crystal, symmetry, system, functional, remark, result
ScAl, "Pm3̄m, cubic", "vacancy-mediated La diffusion, substitutional on the Sc site, paired with V_Sc", DFT (r2SCAN), -, "Bader charge on La in the most stable configuration 0.77 e; m_La, lowest-energy state 0 μ_B; defect-induced volume change upon relaxation, lowest-energy state 5.2 Å³; shortest La-Al distance in the lowest-energy state 3.06 angstrom; shortest La-Sc distance in the lowest-energy state 3.33 angstrom"
La_i in amorphous W₄N, -, "relaxed from the largest voids, site-averaged", DFT (r2SCAN), a learned potential made the glass, net Bader charge on La at the saddle point of the lowest-barrier jump 1.12 e; volume assigned to lanthanum by Bader partitioning at the transition state of the lowest-activation-energy hop 18.5 Å³; magnetic moment of La at the easiest hop's saddle 0 μ_B; distance from La to its nearest atom at the easiest hop's saddle 2.44 angstrom
La_i in amorphous TaC, -, "relaxed from the largest voids, site-averaged", DFT (r2SCAN), a learned potential made the glass, net Bader charge on La in the relaxed resting position 1.39 e; volume assigned to lanthanum at rest by Bader partitioning of the charge density 18.2 Å³; atomic magnetic moment of La at a local energy minimum 0 μ_B; equilibrium distance between La and the closest atom 2.49 angstrom